How well do first-principles methods describe AcOCl (P4/nmm)?

Lattice constant c: calculated: HSE06 hybrid DFT 7.127 Å; r2SCAN meta-GGA 7.139 Å | lab: 7.08 Å (PbFCl type)